DFT results

Compound; Space group; Case; Method; Remark; Result
Mo2S3Se; P-6m2; P-6m2 order with 15% unlike pairs; PET-MAD-S 1.6+D3(BJ) (machine-learned potential); -; formation energy from the elements -1.0 eV atom⁻¹
SnSSe; -; two-dimensional crystal; HSE06@PBE; doubtful; valence band maximum below the vacuum level 6.5 eV
K3Sb; P63/mmc; -1% biaxial strain in the (0001) plane; DFT (PBEsol); without LO-TO splitting; maximum zone-center phonon frequency (no LO-TO splitting) 138 cm⁻¹
MnNi2Cl6; -; sheet; PBEsol+U; -; electron affinity 4.4 eV